According to DFT (PBE), tetragonal B2AsSb (P-4m2) (remark: without LO-TO splitting) has a highest-frequency Γ mode without LO–TO splitting of 654 1/cm.
According to PET-OMAD-S (machine-learned potential), Co4GeSi3 (R3) has a Voigt–Reuss–Hill shear modulus of 108.7 GPa, a Young's modulus E in the Hill approximation of 278.8 GPa, a stiffness matrix element C11 of 359.8 GPa, a stiffness matrix element C12 of 139.2 GPa, a stiffness matrix element C13 of 141.6 GPa and a stiffness matrix element C33 of 363.1 GPa.
At the DFT (PBE) level, antifluorite K2O shows a Voigt–Reuss–Hill shear modulus of 12.72 GPa, a Young's modulus E in the Hill approximation of 33.14 GPa, a stiffness matrix element C11 of 62.97 GPa, a stiffness matrix element C12 of 10.64 GPa and a stiffness matrix element C44 of 7.48 GPa.
According to SevenNet-0 (machine-learned potential), In2GaPAs2 (I-4m2) has a stiffness matrix element C44 of 25.87 GPa, a Hill-averaged Poisson ratio of 0.306, a Vickers hardness (empirical model) of 3.528 GPa, a polycrystalline P-wave velocity of 4.077 km s⁻¹, a polycrystalline transverse sound velocity of 2.156 km s⁻¹ and an elastic Debye temperature θ_D of 240.8 K.
At the DFT (PBEsol) level, 2H-Si (pressure: 4 GPa) shows a volume strain ε_V of -3.841 %.
At the DFT (r2SCAN) level, cubic CsAu (Pm-3m) (uniaxial [001] strain of -3.6%, laterally clamped) shows a direction-averaged hole mass m_h (harmonic mean) of 0.162 m_0.
At the DFT (PBE) level, Hf2TiC3 (P-3m1) shows an electronic density of states near the Fermi level (within about 0.2 eV) of 0.139 states/eV per atom.
According to PBE+U, rhombohedral PtCoO2 (R-3m) (+4.5% (0001) biaxial strain) (remark: doubtful) has an electronic density of states near the Fermi level (within about 0.2 eV) of 0.115 states/eV per atom.
In experiments on CsI (CsCl type, Pm-3m), the electron mass is 0.42 m_e (band mass, not polaron mass). According to DFT (r2SCAN), CsI (Fm-3m) has a conduction-band effective mass of 0.35 m_0.
According to DFT (r2SCAN), cubic TiFe (Pm-3m) (lattice fixed to that of TiRe) (remark: doubtful) has a total magnetic moment per atom of 0.3 μ_B/atom.
At the DFT (r2SCAN) level, rhombohedral ordered In0.75Ga0.25N (R-3m) (remark: doubtful) shows a direction-averaged hole mass m_h (harmonic mean) of 0.612 m_0.
According to GW (G0W0 from PBE), rock-salt MgS (+2% (001) biaxial strain) has a theoretical bandgap energy of 4.1 eV.